Calculated properties

When a neutral Cu vacancy (site 1 of 2) in InCu3O2 (space group Ibam) (36-atom cell, from the pure elements) is calculated with PBEsol, the E_form is -0.17 eV.